First-principles data

Formula	Case	Theory	Remark	Result
interstitial O in amorphous InGaZnO4 of low density (5.53 g/cm³)	at a site where it rests at charge 0 as a peroxide ion, with O bonded to Zn at 1.89 Å, In at 2.10 Å, and O bonded to Ga at 1.88 Å, Zn at 2.13 Å	DD-PBE0	a learned potential made the glass; not checked against measurements, and a related check on crystals missed; a single hole may be bound too weakly; one site in one model; includes a lasting rearrangement of the glass	effective U of the defect -0.73 eV
interstitial C near the interface of SiO2 on the polar faces of 4H-SiC	2.4 Å into the 4H-SiC from interface 2, the C face, (000-1), of 4H-SiC against SiO2, bonded to 2 C at charge +2, bonded to 2 C + 2 Si at charge -2	HSE06 hybrid DFT	one site in one model; this method missed its lab check	effective correlation energy U_eff at charge state +1 0.23 eV; effective correlation energy U_eff at charge state 0 1.48 eV; effective correlation energy U_eff at charge state -1 0.44 eV